Simulation summary

- gamma-Zn₃P₂O₈, +1% uniaxial strain along [010]: PBEsol lattice constant a 5.023 Å, lattice constant b 8.530 Å, lattice constant c 8.640 Å, density 3.986 g/cm³, mean distance to the nearest neighbour 1.639 Å, shortest distance from Zn to its first shell of neighbours 1.931 Å [experiment: unstrained Zn3P2O8 (monoclinic): density 4 g/cm³ (288 K)]
- ordered In₀.₅Ga₀.₅As₀.₅Sb₀.₅ in Pmm2, no. 25: PBE lattice constant a 4.360 Å, lattice constant b 4.396 Å, lattice constant c 6.227 Å, density 5.304 g/cm³, mean distance to the nearest neighbour 2.626 Å, shortest distance from Sb to its first shell of neighbours 2.679 Å
- B2 Co1 Fe1 in P2₁/m, no. 11, +4.5% uniaxial strain along [001]: PBEsol lattice constant a 3.893 Å, lattice constant b 2.948 Å, lattice constant c 5.440 Å, density 7.255 g/cm³, mean distance to the nearest neighbour 1.945 Å, shortest distance from Co to its first shell of neighbours 2.099 Å
- TiSe in P63/mmc: PBEsol lattice constant a 3.361 Å, lattice constant c 6.760 Å, density 6.370 g/cm³, mean distance to the nearest neighbour 2.573 Å [experiment: a = 3.575 Å (NiAs type)]
- Mo1 N8 Nb7 in Pmm2, no. 25, -1.6% biaxial strain in the (010) plane: PBE lattice constant a 2.924 Å, lattice constant b 11.24 Å, lattice constant c 5.062 Å, density 8.569 g/cm³, mean distance to the nearest neighbour 2.185 Å, shortest distance from N to its first shell of neighbours 2.165 Å
- Ni1 Pd1 in P3̄m1, no. 164, -1% biaxial strain in the (0001) plane: PBEsol lattice constant a 2.619 Å, lattice constant c 8.488 Å, density 10.87 g/cm³, mean distance to the nearest neighbour 2.506 Å, shortest distance from Ni to its first shell of neighbours 2.408 Å, longest distance from Ni to its first shell of neighbours 2.619 Å
- Hf2 V1 in P3̄m1, no. 164, at 1 GPa: PBE lattice constant a 3.141 Å, lattice constant c 13.80 Å, density 11.48 g/cm³, mean distance to the nearest neighbour 2.804 Å
- Mn2Sb2Sn4O13 in Imm2: PBE+U lattice constant a 7.341 Å, lattice constant b 7.385 Å, lattice constant c 10.29 Å
- Ta1 W1 in Cmme, no. 67: PBE lattice constant a 3.236 Å, lattice constant b 4.629 Å, lattice constant c 9.126 Å, density 17.73 g/cm³, mean distance to the nearest neighbour 2.754 Å
- Al1 Ga5 N6 in P3m1, no. 156, +0.5% uniaxial strain along [11-20]: PBEsol lattice constant a 3.170 Å, lattice constant c 15.45 Å, density 5.658 g/cm³, mean distance to the nearest neighbour 1.931 Å, shortest distance from N to its first shell of neighbours 1.896 Å, longest distance from N to its first shell of neighbours 1.958 Å
- Ru3Cu2NiAl6 in Cmmm, -1.2% uniaxial strain along [010]: r²SCAN lattice constant a 4.287 Å, lattice constant b 12.68 Å, lattice constant c 5.678 Å, density 7.004 g/cm³, mean distance to the nearest neighbour 2.526 Å, shortest distance from Ru to its first shell of neighbours 2.505 Å
- Ba4AlSn3 in Pmm2, +1.2% biaxial strain in the (001) plane: PBE lattice constant a 4.751 Å, lattice constant b 5.353 Å, lattice constant c 12.71 Å, density 4.792 g/cm³, mean distance to the nearest neighbour 3.315 Å, shortest distance from Sn to its first shell of neighbours 2.900 Å